{"formula": "LiSnBr3", "sg": "P21/m", "case": "(010) surface, 4.3 Å film", "xc": "HSE", "calculated VBM–CBM gap [eV]": 4.2}
{"formula": "BaFeO6I", "sg": "P312", "case": "(11-20) surface, 7.9 Å film", "xc": "r²SCAN", "remark": "not the ground state", "calculated VBM–CBM gap [eV]": 0.6}
{"formula": "Ru-Ir compound RuIr", "sg": "Pmma, orthorhombic", "case": "(001) surface, 14.1 Å thick", "xc": "HSE", "calculated VBM–CBM gap [eV]": 0.0}
{"formula": "MgZn3SSe3", "sg": "Cm, monoclinic", "case": "(010) surface, 4.0 Å thick", "xc": "LDA", "calculated VBM–CBM gap [eV]": 3.0}
{"formula": "KLi2Sb (potassium lithium antimonide)", "case": "(010)-oriented slab, ~14 Å thick, indexed on the ordered crystal's axes, outermost Li replaced by In", "xc": "WC", "calculated VBM–CBM gap [eV]": 0.5}
{"formula": "Ba2CN2Br2", "sg": "C2/m, monoclinic", "xc": "r2SCAN50", "calculated VBM–CBM gap [eV]": 7.6}
{"formula": "Rh-Ir-Pt compound RhIrPt2", "sg": "F222, orthorhombic", "xc": "LDA", "calculated VBM–CBM gap [eV]": 0.0}
{"formula": "Zr4Mo4Si3Ge", "sg": "Pm", "xc": "HSE", "calculated VBM–CBM gap [eV]": 0.0}
{"formula": "RbFeMo2O8 (rubidium iron molybdate)", "sg": "P-3, trigonal", "case": "(10-10) surface, 14.8 Å thick", "xc": "HSE", "remark": "not the ground state", "calculated VBM–CBM gap [eV]": 2.4}
{"formula": "InGaAl2B2As6", "sg": "Pm, monoclinic", "xc": "TPSS", "calculated VBM–CBM gap [eV]": 0.2}
{"formula": "Ba4Bi2S", "sg": "C2/m", "case": "(010) surface, 9.6 Å film", "xc": "HISS+SOC", "calculated VBM–CBM gap [eV]": 0.3}
{"formula": "CsVCl6 (cesium vanadium chloride)", "sg": "C2/m, monoclinic", "xc": "HSE", "calculated VBM–CBM gap [eV]": 2.1}
{"formula": "Co-Pt-Cu compound Co2Pt2Cu", "sg": "Imm2, orthorhombic", "case": "(010) surface, 7.2 Å thick", "xc": "GAM", "calculated VBM–CBM gap [eV]": 0.0}
{"formula": "MoAlN2", "sg": "P3m1", "xc": "PBEsol+DMFT", "calculated VBM–CBM gap [eV]": 0.0}
{"formula": "Zr-Ag-Al compound ZrAgAl", "case": "(001)-oriented slab, ~11 Å thick, indexed on the ordered crystal's axes, outermost Ag replaced by Cu", "xc": "GGA-PBEsol", "calculated VBM–CBM gap [eV]": 0.0}
{"formula": "Ni2Ge3O8", "sg": "C2/m, monoclinic", "case": "(100) surface, 9.4 Å thick", "xc": "HSE", "calculated VBM–CBM gap [eV]": 4.1}
{"formula": "ZrNi5B2", "sg": "Immm", "case": "(100) surface, 6.7 Å film", "xc": "HSE", "calculated VBM–CBM gap [eV]": 0.0}
{"formula": "Sn2PtSe6 (tin platinum selenide)", "sg": "P-31m, trigonal", "xc": "HSEsol", "calculated VBM–CBM gap [eV]": 1.4}
{"formula": "MoO2", "sg": "Fm-3m", "xc": "HISS", "calculated VBM–CBM gap [eV]": 3.7}
{"formula": "La-Rh-Au compound La3RhAu", "case": "(110)-oriented slab, thickness ≈ 12 Å, indices referred to the ordered cell", "xc": "HSE", "calculated VBM–CBM gap [eV]": 0.0}
{"formula": "WNi2", "sg": "Immm", "xc": "HSE", "calculated VBM–CBM gap [eV]": 0.0}
{"formula": "Zr6C5 (zirconium carbide)", "sg": "C2/m, monoclinic", "case": "(110) surface, 9.5 Å thick", "xc": "GGA-PBEsol", "calculated VBM–CBM gap [eV]": 0.0}
{"formula": "Tl2Cu2HfSe4", "sg": "C2/m", "xc": "GGA-PBEsol", "remark": "doubtful: the gap is so narrow that the bands may be crossed or inverted", "calculated VBM–CBM gap [eV]": 0.1}
{"formula": "Ga3AlP3Sb", "sg": "R3m, rhombohedral", "case": "(11-20) surface, 7.9 Å thick", "xc": "HSE", "calculated VBM–CBM gap [eV]": 1.6}